Calculated properties

alpha-quartz SiO₂ (P3₂21, no. 154), sulfur substituting for oxygen (S_O), charge +1, spin 1/2, about C1 symmetry, nucleus: O with 2 Si at 1.62 Å, 2.93 Å from the atom with the most spin by DD-PBE0 on HSE06 geometries => ¹⁷O isotropic hyperfine coupling constant -9.30 MHz, A_dip(¹⁷O) (A∥ = A_iso + 2A_dip) -2.96 MHz, CQ(¹⁷O) -5.40 MHz, site spin magnetisation (Voronoi-cell integration) 0.018 electrons